According to DFT (r2SCAN), La2Au4Ga3Si [P-4m2] has a mean Bader charge (La) of 1.64 e, a mean Bader charge (Au) of -1.14 e, a mean Bader charge (Ga) of 0.33 e and a mean Bader charge (Si) of 0.30 e.
At the DFT (r2SCAN) level, monoclinic Sr₂Au₆InGa [C2/m, #12] shows a mean interband ε2 from 800 to 2500 nm of 39.
According to DFT (r2SCAN), rhombohedral palladium silicide [R3̄m, #166] has a shear modulus of 56.2 GPa, a Young's modulus of 151 GPa, a Poisson ratio of 0.34, a density of 9.00 g/cm³, a hydrostatic bulk modulus of 150 GPa and a universal anisotropy index of 0.96. When Pd2Si (P-62m) is measured, the density is 9.6 g/cm³.
According to r²SCAN+rVV10, triclinic C₃₀H₄₄N₂O₄ [P1̄, #2] has an energy above hull of 154 meV/atom, a cohesive energy of 4.60 eV/atom and a density of 1.26 g/cm³.